Compound & Symmetry & Case & experiment & Method & Remark & Formation energy from the elements [eV per atom] \\
\hline
Sn3N4 & I-43d & - & - & PET-MAD-S 1.6 (machine-learned potential) & - & 0.21 \\
AlCrTi$_4$N$_2$ & P$\bar{6}$m2, hexagonal & - & - & DFT (PBEsol) & - & -1.06 \\
Au2ScGaS4 & P-3m1 & - & - & r2SCAN+D3(BJ) & - & -1.00 \\
Al$_3$S$_4$ & Fd$\bar{3}$m, cubic & - & - & DFT (PBEsol) & - & -0.97 \\
CsVF5 & Pmc21 & - & - & PBE+U & - & -3.18 \\
TaMnP & P4/nmm & - & - & DFT (PBE) & - & -0.72 \\
LuVB4 & Pbam & - & - & DFT (PBE) & - & -0.74 \\
PdRuGe & P4/nmm, tetragonal & - & - & DFT (r2SCAN) & - & -0.10 \\
Ge$_5$As$_3$ & P4/mmm, tetragonal & ordered P4/mmm structure with 58% unlike-atom pairs & - & DFT (r2SCAN) & doubtful: it includes the strain energy of another functional's geometry & 0.23 \\
AlAuLa & P6$_3$/mmc, hexagonal & - & - & DFT (PBEsol) & doubtful: it includes the strain energy of another functional's geometry & -0.68 \\
Ge$_5$Sn & P$\bar{6}$2m, hexagonal & - & - & DFT (PBE) & - & 0.04 \\
ScNaSi$_2$O$_6$ & C2/c, monoclinic & - & - & MACE-MPA-0 (machine-learned potential) & - & -3.06 \\
Na2PtVO4 & C2/m & - & - & DFT (PBE) & - & -1.45 \\
rutile titanium(IV) oxide & P4$_2$/mnm, tetragonal & - & formation enthalpy = -945 kJ/mol (rutile, 298.15 K) & DFT (PBEsol) & doubtful: it includes the strain energy of another functional's geometry & -3.08 \\
Bi$_2$MnTe$_4$ & R$\bar{3}$m, rhombohedral & - & - & TPSS & doubtful: it includes the strain energy of another functional's geometry & -0.21 \\
triiron silicide (Fe$_3$Si) & P6$_3$/mmc, hexagonal & - & Fe3Si (Fm-3m): formation enthalpy = -93.72 kJ/mol & optB86b-vdW & doubtful: it includes the strain energy of another functional's geometry & -0.25 \\